Computed values

1. WHf₂SSe₅ (Cm, no. 8), on the lattice of VHf2SSe5: optB88-vdW computed band gap 0.00 eV
2. LiBrF₆ (R-3m, no. 166): r2SCAN computed band gap 3.91 eV
3. Sc₃In₃TiSe₈ (R-3m, no. 166): BEEF-vdW computed band gap 0.00 eV
4. Cd₄S₃Se (Pm, no. 6), +4.5% shear strain between [100] and [001]: PBEsol computed band gap 0.84 eV